Computed values

When Ti on Mo's site beside a vacancy of Te in free-standing monolayer 2H-MoTe2 is calculated with HSE (remark: such values missed their lab check), the (+/2+) defect level above the top of the valence band is -0.43 eV, the (+/2+) defect level below the bottom of the conduction band is 2.00 eV, the absolute (+2/+1) transition level (vacuum level = 0) is -5.65 eV, the (0/+) defect level above the top of the valence band is 0.27 eV and the (0/+) defect level below the bottom of the conduction band is 1.30 eV.

We ran r²SCAN with HSE06 band edges on the Ag<sub>i</sub> defect in tetragonal perovskite BaTiO<sub>3</sub> (remark: the perfect host is probably unstable at 0 K; a lower state may be missing; less sure for a partly filled d or f shell; the host's gap is unsure) and found that its (2+/3+) defect level above the top of the valence band is 1.53 eV, its (2+/3+) defect level below the bottom of the conduction band is 1.78 eV, its (+/2+) defect level above the top of the valence band is 2.00 eV and its (+/2+) defect level below the bottom of the conduction band is 1.31 eV.

When Ti on Hf's site in HfZrO4 (space group Pc) (net spin 1 μB at charge -1 and 2 μB at charge -2) is calculated with DD-r²SCAN, the (2-/-) defect level above the top of the valence band is 5.38 eV and the (2-/-) defect level below the bottom of the conduction band is 0.95 eV.

When N on O's site in hexagonal La2O3 (space group P-3m1) (net spin 1 μB at charge +4 and 2 μB at charge +3, in a metastable form at charge +4) is calculated with HSE (remark: may be a broken-symmetry spin state; one charge is never the lowest (negative U); the host itself traps this carrier about as well), the (3+/4+) defect level above the top of the valence band is 0.18 eV and the (3+/4+) defect level below the bottom of the conduction band is 5.06 eV.

When the Zr<sub>Zn</sub> defect in cubic MgZn<sub>7</sub>Se<sub>8</sub> (magnesium zinc selenide) (space group F-43m) (ordered-alloy cell, site 4b, Se coordination number 4, mean interatomic distance to these Se atoms 2.47 Å) is calculated with G0W0 from r²SCAN + r²SCAN relaxation energies (remark: less sure for a partly filled d or f shell; the host's gap may be too narrow; not converged with the cell's size; not checked against measurements), the (+/2+) defect level above the top of the valence band is 1.74 eV.

We ran HISS on Al on N's site in wurtzite AlN (space group P63mc) (net spin 3 μB at charge +1 and 2 μB at charge 0) (remark: this method missed its lab check) and found that its (0/+) defect level above the top of the valence band is 4.06 eV and its (0/+) defect level below the bottom of the conduction band is 2.56 eV.

When Sn on Te's site in rhombohedral Bi2Te3 (space group R-3m) (on the 6c site with 3 Bi + 2 Te neighbours at a mean 3.36 Å) is calculated with HSE (remark: spin-orbit coupling matters here, and is left out; a charge may not be stable; this method missed its lab check), the (0/4+) defect level above the top of the valence band is 0.30 eV, the (0/4+) defect level below the bottom of the conduction band is 0.57 eV, the (-/0) defect level above the top of the valence band is 0.49 eV, the (-/0) defect level below the bottom of the conduction band is 0.37 eV, the (2-/-) defect level above the top of the valence band is 0.49 eV and the (2-/-) defect level below the bottom of the conduction band is 0.37 eV.

We ran HSE on a Vac<sub>Zn</sub>-H<sub>i</sub> pair in wurtzite ZnO (M<sub>tot</sub> = 2 μ_B at q = +1, M<sub>tot</sub> = 1 μ_B at q = 0) and found that its (0/+) defect level above the top of the valence band is 0.25 eV and its (0/+) defect level below the bottom of the conduction band is 2.30 eV.

We ran DD-RSH-CAM on the Ir<sub>Al</sub> defect in monoclinic Al<sub>7</sub>BN<sub>8</sub> (space group Cm) (ordered-alloy cell, site 4b, N coordination number 4, mean interatomic distance to these N atoms 1.90 Å) (remark: spin-orbit coupling matters here, and is left out; less sure for a partly filled d or f shell; a charge may not be stable) and found that its (3+/4+) defect level above the top of the valence band is 0.15 eV and its (3+/4+) defect level below the bottom of the conduction band is 5.75 eV.

We ran rev-vdW-DF2 on Ni_ad on free-standing 1L 2H-MoS<sub>2</sub> at ε<sub>biax</sub> = −2% (remark: such values missed their lab check) and found that its (0/+) defect level above the top of the valence band is -0.24 eV, its (0/+) defect level below the bottom of the conduction band is 2.05 eV and its absolute (+1/0) transition level (vacuum level = 0) is -6.30 eV.

When the Al<sub>i</sub> defect in rock salt PbSe is calculated with r²SCAN+rVV10 with HSE06 band edges + a hydrogenic model with r²SCAN's band mass (remark: a lower state may be missing; spin-orbit coupling matters here, and is left out; this method missed its lab check), the (2+/3+) defect level above the top of the valence band is 0.71 eV, the (2+/3+) defect level below the bottom of the conduction band is 0.01 eV, the (+/2+) defect level above the top of the valence band is 0.72 eV, the (+/2+) defect level below the bottom of the conduction band is 0.00 eV, the (0/+) defect level above the top of the valence band is 0.72 eV and the (0/+) defect level below the bottom of the conduction band is 0.00 eV.

We ran HSE on niobium atom replacing platinum in a free-standing 1T-PtS<sub>2</sub> monolayer (remark: a charge is only barely stable; such values missed their lab check) and found that its (-/0) defect level above the top of the valence band is 2.55 eV, its (-/0) defect level below the bottom of the conduction band is 0.14 eV and its absolute (0/-1) transition level (vacuum level = 0) is -4.47 eV.